RuIn3 (P42/mnm), under biaxial strain of +1% in the (110) plane | GGA-PBEsol | V/N 22 A^3/atom